Calculations on a Zn atom (bonded to 4 O; 2.45 Å from the defect) at interstitial H (charge -1; as H on metal; nearest metals In at 1.8 Å, Zn at 2.0 Å, Zn at 2.4 Å, Zn at 2.5 Å and In at 3.2 Å) in InGaZnO4 (amorphous, low density, 5.24 g/cm³) with HSE06 on r2SCAN geometries (remark: such values missed their lab check; a learned potential made the glass; usually not the lowest form at this charge) yield a ⁶⁷Zn NMR quadrupolar coupling parameter C_Q of 22.6 MHz.